PBEsol predicts that ordered Sc0.25Al0.75N (C2/m, #12) has a mean distance from the Sc site to its 3 nearest neighbours of 2.064 Å.